DFT results

HSE06@PBE gives Na2TaNbO6 (space group R3) a calculated band gap of 4.56 eV.
DFT-LDA gives Fe2PtNi (space group P4/mmm) a calculated band gap of 0.00 eV.